Simulation summary

[r2SCAN+rVV10 with HSE06 band edges] rhombohedral TlLuTe2 (thallium lutetium telluride) (No. 166), Te self-interstitial: ZPL energy for hole capture by the -1 charge state = 0.59 eV, Franck–Condon relaxation energy on hole trapping by the -1 charge state = 0.42 eV